Calculated properties

DFT-PBEsol predicts that the (100) surface plane of SrLaSi4 [I-4m2, no. 119] (film thickness 6.6 Å) has a density of states N(E) averaged over approximately EF ± 0.2 eV of 0.468 states/eV per atom. DFT-r2SCAN gives the (10-10) surface plane of Rh2Pd7 [P-31m, no. 162] (film thickness 16.3 Å) a density of states N(E) averaged over approximately EF ± 0.2 eV of 1.923 states/eV per atom. DFT-HSE06 predicts that the neutral V(Zn) defect (site 2 of 3) in ZrPt6Zn5 [C2/m, no. 12] (36 atoms/cell) has a density of states N(E) averaged over approximately EF ± 0.4 eV of 0.206 states/eV per atom. DFT-PBEsol predicts that Ba3SrIn4P4 [I4mm, no. 107] has an atomic volume of 30.7 Å^3/atom. optB86b-vdW gives the Ta(Nb) defect in NbPt5Pd2 [I4/mmm, no. 139] (sublattice concentration 1/5) a density of states N(E) averaged over approximately EF ± 0.4 eV of 0.870 states/eV per atom. DFT-HSE06 gives the As(Si) defect (site 6 of 11) in SnSi11 [Pm, no. 6] (sublattice concentration 1/22) (remark: doubtful: it includes the strain energy of another functional's geometry) a substitution energy E_sub of 0.46 eV. DFT (LDA) predicts that the (010) surface plane of Sr5N2S2 [C2/m, no. 12] (film thickness 7.3 Å) (remark: doubtful: it includes the strain energy of another functional's geometry) has a γ_surf of 0.84 J/m². DFT-HSE06 gives NiRh3Ag2Cu6 [I4mm] a calculated VBM–CBM gap of 0.00 eV. HISS gives a slab model of the (001) surface of MoRu6 (approximately 12 Å thick, {210} in cubic notation) a density of states N(E) averaged over approximately EF ± 0.2 eV of 0.725 states/eV per atom. AM05 gives the neutral Al(Sc) defect in Sc3Co2Al4 [P-6, no. 174] (27 atoms/cell) a density of states N(E) averaged over approximately EF ± 0.4 eV of 0.599 states/eV per atom, an electron spin polarization in an energy window around EF of -6.50 %, a M_tot per cell of 1.178 Bohr magnetons and a maximum site-projected spin moment of 0.398 Bohr magnetons. DFT-PBEsol predicts that the neutral V(Pd) defect (next to 10 Pd and 2 Ti) in TiPd8 [I4/mmm, no. 139] (27 atoms/cell) has a density of states N(E) averaged over approximately EF ± 0.4 eV of 0.851 states/eV per atom. TM gives Sc2Ir6B [Fm-3m, no. 225] a density of states N(E) averaged over approximately EF ± 0.4 eV of 0.480 states/eV per atom. PET-OMat-S+D3(BJ) (machine-learned potential) predicts that the neutral V(Cd) defect in K2CdSn [Cmcm, no. 63] (32-atom cell, chemical potentials of the pure elements) has an energy of formation of 1.16 eV. DFT-PBEsol predicts that NbMo3 [Fm-3m] has a min. optical phonon freq. at Γ (imag. as negative) of 217.2 cm⁻¹. DFT-PBEsol gives the Eu(Sr) defect in SrLa4 [I4/mmm, no. 139] (sublattice concentration 1/5) a substitution energy E_sub of -0.16 eV. DFT-PBEsol gives the (100) surface plane of Ti2RuNiGe2 [Pmn21, no. 31] (film thickness 3.8 Å) a density of states N(E) averaged over approximately EF ± 0.2 eV of 0.772 states/eV per atom. DFT-r2SCAN predicts that the (110) surface plane of TiTa4Mn5 [P4/mmm, no. 123] (film thickness 4.3 Å) (remark: doubtful) has a density of states N(E) averaged over approximately EF ± 0.2 eV of 0.953 states/eV per atom, an electron spin polarization in an energy window around EF of -35.62 % and a maximum site-projected spin moment of 2.952 Bohr magnetons. DFT-r2SCAN predicts that the neutral V(Sr) defect in SrCaAg [I4mm, no. 107] (27 atoms/cell) has a mean outward relaxation of the nearest neighbours around the defect of -0.044 Å and a maximum host-atom displacement of 0.598 Å. r2SCAN+rVV10 gives the (001) surface plane of Mo2IrNiGe2 [P-4m2, no. 115] (film thickness 12.6 Å) an electron work function of 4.20 eV. optB88-vdW gives the neutral Te(Mo) defect (site 3 of 4) in Mo4SSeTe6 [Cm, no. 8] (24 atoms/cell) a calculated energy of the lowest unoccupied state relative to the highest occupied state of 0.000 eV. DFT-r2SCAN predicts that the (010) surface of LaLu2AlO6 [Pmn21] (11.1 Å film) has an ionization potential of 4.87 eV. DFT-r2SCAN gives the (110) surface of Sn3Te [P4/mmm] (9.2 Å film) a γ_surf of 0.34 J/m². PET-OMat-S (machine-learned potential) predicts that the neutral V(Se) defect in MnNiSe2 [P-3m1, no. 164] (36-atom cell, chemical potentials of the pure elements) has an energy of formation of 1.77 eV. DFT-r2SCAN predicts that the (100) surface of HfMoGe [Pnma] (10.4 Å film) has a γ_surf of 2.86 J/m².